Within transition-state theory on r2SCAN+rVV10 (no better than guessing on published processes), the initial uptake of Hf(NO3)4 after the inhibitor bis(dimethylamino)dimethylsilane (100 Pa; a full layer wherever it stays) on adsorbate-free W(110) against non-crystalline Si3N4 with 4.3 NH2 and 4.3 NH per square nanometre (precursor partial pressure 10 Pa) (remark: this method missed its lab check on sticking probabilities; first steps on ideal surfaces, not a film's selectivity; one patch of a glass that a learned potential made; the slab has a lower form; this approach missed its lab check on selectivity; uptake on Si3N4 may be too high; uptake on W(110) may be too high) is found to have a log10 of the ratio of the uptake rate on W(110) to that on Si3N4 at 150 °C of 0.0, a log10 of the ratio of the uptake rate on W(110) to that on Si3N4 at 250 °C of 0.7 and a log10 of the ratio of the uptake rate on W(110) to that on Si3N4 at 350 °C of 1.7.